Calculated properties

a 5-layer stack of WS2 in AbA BcB AbA BcB AbA stacking (sites lettered from the bottom, anions in capitals) was studied in HSE06 on r²SCAN+rVV10 geometries (remark: not checked against measurements), where its VBM at Γ relative to the vacuum level above equals -5.496 eV, its VBM weight on layer 1 from the bottom equals 6 %, its VBM weight on layer 2 from the bottom equals 27 %, its VBM weight on layer 3 from the bottom equals 35 %, its VBM weight on layer 4 from the bottom equals 27 % and its VBM weight on layer 5 from the bottom equals 6 %.

Within optB86b-vdW, a 3-layer stack of H-MoTe2 in AbA BcB CbC stacking (sites labeled bottom to top, uppercase for anions and lowercase for cations) (remark: not checked against measurements) is found to have a valence band maximum with respect to the top-surface vacuum level of -4.979 eV and a conduction band edge E_c relative to the vacuum level on the upper side of -4.092 eV.